The Cu_i defect in zinc-blende GeSi (ordered approximant, net defect charge +1 e, e-ph scattering omitted) was studied in HSE06 (partly with r²SCAN force constants) + T-matrix and Boltzmann transport (remark: the same calculation in r2SCAN missed its lab check on dopants that give free carriers; the real, disordered material conducts heat much less well), where its lattice thermal conductivity at 300 K (1e17 defects/cm³) equals 131 W/(m K), its lattice thermal conductivity at 300 K (1e18 defects/cm³) equals 121 W/(m K), its lattice thermal conductivity at 300 K (1e19 defects/cm³) equals 94.5 W/(m K), its lattice thermal conductivity at 300 K (1e20 defects/cm³) equals 51.7 W/(m K) and its lattice thermal conductivity at 300 K (1e21 defects/cm³) equals 21.0 W/(m K).

Within r²SCAN+rVV10//rev-vdW-DF2, loss of one Br atom from adsorbed SiBrCl3 to the surface, forming SiCl3* and Br*, on Si-terminated NbSi2(10-12) (remark: the same calculation in rev-vdW-DF2 missed its lab check) is found to have an activation barrier from the adsorbed reactant of 0.43 eV and an energy of the transition state relative to the gas-phase reactant of -0.01 eV.

CH3CH(CH3)CHC(CH3)CH3 adsorbed on the Ru(0001) surface was studied in rev-vdW-DF2 (remark: this method missed its lab check), where its adsorption energy (negative if bound) equals -1.35 eV and its formation energy (against CH4(g) and H2(g)) equals 3.72 eV.

The reaction Zr* + 4 F* + CH4(g) → Zr vacancy + ZrF3(CH3)(g) + HF(g) at a top Zr atom (originally bonded to 6 F) on (100) surface of β-ZrF4 (1.54 nm² supercell) was studied in r²SCAN+rVV10 (remark: this method missed its lab check on which materials etch), where its overall reaction energy per atom removed equals 5.84 eV.